Simulation summary

When an In atom (bonded to 5 O; 3.43 Å from the defect) at an O vacancy holding two H (charge +2; as one H on metal and a hydroxyl; the missing O was bonded to 2 In and 2 Zn; nearest metals Zn at 1.7 Å, Zn at 1.9 Å, In at 2.9 Å, In at 3.4 Å and Ga at 3.5 Å) in amorphous InGaZnO4 generated with a cooling rate of 270 K/ps is calculated with DFT (r2SCAN) (remark: such values missed their lab check, which had only other elements; a learned potential made the glass; includes a lasting rearrangement of the glass; the sign means little, as η is near 1), the ¹¹⁵In C_Q is -226 MHz and the asymmetry parameter of the nuclear quadrupole interaction is 0.90.